First-principles data

compound	space group	case	functional	strain energy [meV atom⁻¹]	avg. in-plane stress (+ = tension) [GPa]
Na2BeGeSe3S	#1	-0.75% biaxial strain in the (001) plane	PET-OMat-S (machine-learned potential)	0.628	-0.540